Formula, Case, Theory, Remark, Result
hydroxylated α-cristobalite SiO₂(101) with 4.9 single silanols per nm², "etch step (*CH2)2(*O)SiF + H(g) → (*CH2)(*O)SiF• + *CH3 (H• breaking the Si-C back bond, from the C side; CH2 in place of two of the site's O neighbours), surface area of 1.63 nm² per cell", ωB97M-V//r2SCAN+rVV10 with a CCSD(T) cluster correction, this method missed its lab check on barriers; semilocal DFT tends to lower or remove radicals' barriers, "energy barrier from the adsorbed state 1.42 eV; saddle-point energy relative to the separated reactants 1.43 eV; overall activation energy, taken as the largest climb from any state to a later one 1.43 eV"
"amorphous Si₃N₄ film surface with NH₂ and NH site densities of 4.3 and 4.3 nm⁻², respectively", "reaction N-H* + MoO2Cl2 → N-MoO2Cl* + HCl at a full inhibitor layer of acetic acid (bound by AcOH + NH2* → C2H3O2* + NH3; 4.3 per nm²), less one molecule per cell,, in-plane cell area 1.16 nm², pressure of the gas 10 Pa", transition-state theory on ωB97M-V//r2SCAN+rVV10, not checked against measurements; its edge-sharing tetrahedra may be unusually reactive; one patch of a glass that a learned potential made; the slab has a lower form; with estimated vibrations, "activation energy of the reaction from the adsorbed state, from the local Arrhenius slope at 400 °C 1.31 eV; log10[k(400 °C)/s⁻¹] for the adsorbed precursor state reacting 3.4; lg(k_rev/s⁻¹), T = 400 °C 9.8; k_B T² d ln k_des/dT for the gaseous product at 400 °C 0.36 eV; common logarithm of k_des in s⁻¹ for the volatile product at 400 °C 12.7; log10 of the reactive sticking probability at 400 °C -3.9"
one Cr atom on freestanding single-layer h-BN with an isolated B monovacancy, at the saddle point for penetration through the sheet, r2SCAN+rVV10, -, absolute out-of-plane displacement from the sheet mid-plane 0.32 Å; Bader charge of Cr 1.48 e; m_Hirshfeld(Cr) 2.75 Bohr magnetons; M_tot 3 Bohr magnetons; shortest chromium–nitrogen distance 1.77 Å; E_def of the sheet 0.86 eV
vacant O site near the interface of (001)-oriented monoclinic HfO₂ on amorphous SiO₂, "5.9 Å into the monoclinic HfO2 from interface 1, total charge 0, reaction: among the atoms of the O vacancy + H2, a step that breaks Hf-H, Hf-H and Hf-H and forms Hf-H and Hf-H", r2SCAN + transition-state theory with a kT/h prefactor, one path at one site in one model; a more direct path may be much lower; not checked against measurements, "common logarithm of the forward rate coefficient in s⁻¹, with zero-point correction, at 125 °C 10.5; common logarithm of the forward rate coefficient in s⁻¹, with zero-point correction, at 400 °C 11.7"
"SiOCH(CH₂N(CH₃)₂)(CH₃)* + Cl* formation from SiClOCH(CH₂N(CH₃)₂)(CH₃)* on (100)-oriented, nickel-terminated δ-Ni₂Si (axes chosen so that b < a < c)", -, rev-vdW-DF2, not checked against measurements, reaction energy with each species adsorbed separately -0.01 eV
amorphous InGaZnO_x (In/Ga/Zn molar ratio 1/1/4), "Ga atom (bonded to 4 O; 3.97 Å from the defect) (the higher in shift of 2 such) at an O vacancy holding one H (charge -1; as H on metal; the missing O was bonded to 4 Zn; nearest metals Zn at 1.5 Å, Zn at 1.7 Å, In at 2.1 Å, Zn at 2.7 Å and Zn at 3.3 Å)", r2SCAN, "not checked against measurements; a learned potential made the glass; it may ionize in a larger cell; metals trap two of the electrons, and in HSE06 such forms are almost never as stable as charge +1; without the cell's charged background, about 0.2 eV higher per unit of positive charge; with the core hole its sign may differ", initial-state ΔBE(Ga 1s) vs. the Ga mean in the defect-free film -0.02 eV; change in the atom's initial-state Ga 1s binding energy on introducing the defect -0.20 eV
the gas-phase dissociative electron attachment e⁻ + TiF4(PMe3) → TiF3(PMe3) + F⁻, -, ωB97M-V//ωB97X-D3(BJ), not checked against measurements, thermochemical reaction threshold ΔE(0 K) 1.85 eV
H:Si(001)-2×1, "reaction GeH3SiH3(g) + H* → GeH3* + SiH4(g) (exchange with a surface group; the molecule's Ge atom gives one of its own H atoms to the leaving group, and takes the surface's) at a surface Ge atom next to Ge, in-plane supercell area of 2.36 nm²", HSE06-D3(BJ)//r2SCAN+rVV10 with a CCSD(T) cluster correction, not checked against measurements, "reaction barrier with respect to the adsorbed initial state 1.75 eV; saddle-point energy relative to the reactant asymptote 1.27 eV; back-reaction barrier from the surface-bound products 2.01 eV; largest energy rise from any state to any later state along the reaction coordinate, including product desorption 1.75 eV"